Computed values

Task: estimate the MACE-MPA-0 (machine-learned potential) result for Mo4NbN4 (I4/m).
Answer: minimum optical phonon frequency ω_min at the Γ point (imaginary modes negative) 70.05 1/cm

Q: What does LDA give for Li2PbSn (F-43m)?
A: The minimum optical phonon frequency ω_min at the Γ point (imaginary modes negative) is 93.56 1/cm.

Task: estimate the MACE-MPA-0 (machine-learned potential) result for Cs5AuAs2 (R-3m).
Answer: minimum optical phonon frequency ω_min at the Γ point (imaginary modes negative) 22.78 1/cm

Q: What does PET-MAD-S 1.6 (machine-learned potential) give for Nb2Pt3 (Immm)?
A: The minimum optical phonon frequency ω_min at the Γ point (imaginary modes negative) is 78.72 1/cm.

Task: estimate the r²SCAN result for BaLi4Y4 (I4/mmm).
Answer: minimum optical phonon frequency ω_min at the Γ point (imaginary modes negative) -67.46 1/cm

Task: estimate the PET-OMat-S (machine-learned potential) result for Sc2Cu2S5 (P42/m).
Answer: minimum optical phonon frequency ω_min at the Γ point (imaginary modes negative) -60.38 1/cm

Q: What does SevenNet-l3i5 (machine-learned potential) give for SrPtZn4 (P-6m2)?
A: The minimum optical phonon frequency ω_min at the Γ point (imaginary modes negative) is 64.75 1/cm.

Task: estimate the Stillinger-Weber (force field) result for Cd3Zn3SeTe5 (P3m1).
Answer: minimum optical phonon frequency ω_min at the Γ point (imaginary modes negative) 27.26 1/cm

Task: estimate the GGA-PBEsol result for InScZnO4 (R3m).
Answer: minimum optical phonon frequency ω_min at the Γ point (imaginary modes negative) 79.27 1/cm, relative permittivity εr (electronic contribution, averaged over directions) 4.652 and polarization-averaged long-wavelength refractive index 2.157

Task: estimate the r²SCAN result for CrFe3 (Pmmn).
Answer: minimum optical phonon frequency ω_min at the Γ point (imaginary modes negative) 160.6 1/cm

Q: What does LDA give for PbSnGePAs (P1)?
A: The minimum optical phonon frequency ω_min at the Γ point (imaginary modes negative) is 56.48 1/cm.

Q: What does GGA-PBEsol give for MoZn5 (P-62m)?
A: The minimum optical phonon frequency ω_min at the Γ point (imaginary modes negative) is 110.4 1/cm.

Q: What does PET-MAD-S 1.6 (machine-learned potential) give for Ba2Au4CuGe3 (P-4m2)?
A: The minimum optical phonon frequency ω_min at the Γ point (imaginary modes negative) is 32.21 1/cm.

Q: What does MACE-MPA-0 (machine-learned potential) give for Cd3WN4 (I-42m)?
A: The minimum optical phonon frequency ω_min at the Γ point (imaginary modes negative) is 83.66 1/cm.

Task: estimate the MACE-MPA-0 (machine-learned potential) result for Ta5Mn4Rh (P4/mmm).
Answer: minimum optical phonon frequency ω_min at the Γ point (imaginary modes negative) 49.96 1/cm

Task: estimate the MACE-MPA-0 (machine-learned potential) result for cesium tetrabromomanganate(II) (I4/mmm) (remark: not the ground state).
Answer: minimum optical phonon frequency ω_min at the Γ point (imaginary modes negative) 23.34 1/cm

Q: What does PET-OMat-S (machine-learned potential) give for Ga4AlInN6 (Cmmm) (uniaxial [001] strain of +0.8%)?
A: The minimum optical phonon frequency ω_min at the Γ point (imaginary modes negative) is -84.32 1/cm.

Q: What does PET-MAD-S 1.6 (machine-learned potential) give for Au2CdSiSeTe3 (P1)?
A: The minimum optical phonon frequency ω_min at the Γ point (imaginary modes negative) is 23.58 1/cm.

Q: What does GGA-PBEsol give for V4CdO10 (Amm2)?
A: The minimum optical phonon frequency ω_min at the Γ point (imaginary modes negative) is 67.47 1/cm.

Task: estimate the SOGGA11 result for Rh4CuAl5 (P4/mmm).
Answer: minimum optical phonon frequency ω_min at the Γ point (imaginary modes negative) 69.11 1/cm

Task: estimate the SevenNet-0 (machine-learned potential) result for NaAu3TiTe4 (P-43m).
Answer: minimum optical phonon frequency ω_min at the Γ point (imaginary modes negative) -34.20 1/cm

Q: What does GGA-PBEsol give for ordered Na0.25Li0.75NbO3 (Im-3m)?
A: The minimum optical phonon frequency ω_min at the Γ point (imaginary modes negative) is -230.8 1/cm.

Task: estimate the SevenNet-0 (machine-learned potential) result for AgSeO2F (P2_1/m).
Answer: minimum optical phonon frequency ω_min at the Γ point (imaginary modes negative) -26.51 1/cm

Q: What does PET-OMAD-S (machine-learned potential) give for Zr2TiGe2 (P4/mbm)?
A: The minimum optical phonon frequency ω_min at the Γ point (imaginary modes negative) is 97.16 1/cm.